Task: estimate the G₀W₀@r²SCAN result for F8K2Mg3 in C2/m.
Answer: calculated E_g (G0W0) 11.65 eV, QP bandgap minus outer core band depth from the valence band edge (one-shot GW) 1.65 eV, G0W0 binding energy of the outermost core band relative to the valence band maximum 10.00 eV, calculated difference between the band gap and the upper valence bandwidth, E_g − W_v (G0W0) 8.56 eV, energy gap above the outermost core band 6.91 eV and G₀W₀ quasiparticle bandwidth of the highest group of valence bands 3.10 eV

Task: estimate the G0W0 for the filled bands (from r²SCAN, with r²SCAN's spin-orbit coupling) result for potassium tetrafluoroindate (KInF4) in Cmcm.
Answer: calculated E_g (G0W0) 9.02 eV, calculated difference between the band gap and the upper valence bandwidth, E_g − W_v (G0W0) 3.94 eV, G₀W₀ quasiparticle bandwidth of the highest group of valence bands 5.08 eV, QP bandgap minus outer core band depth from the valence band edge (one-shot GW) -1.48 eV, G0W0 binding energy of the outermost core band relative to the valence band maximum 10.50 eV and energy gap above the outermost core band 5.42 eV

Q: What does G0W0 for the filled bands (from r²SCAN, with r²SCAN's spin-orbit coupling) give for KAgF4 in I4/mcm?
A: The calculated E_g (G0W0) is 5.92 eV, the calculated difference between the band gap and the upper valence bandwidth, E_g − W_v (G0W0) is 3.62 eV, the G₀W₀ quasiparticle bandwidth of the highest group of valence bands is 2.30 eV, the QP bandgap minus outer core band depth from the valence band edge (one-shot GW) is -4.79 eV, the G0W0 binding energy of the outermost core band relative to the valence band maximum is 10.71 eV and the energy gap above the outermost core band is 6.39 eV.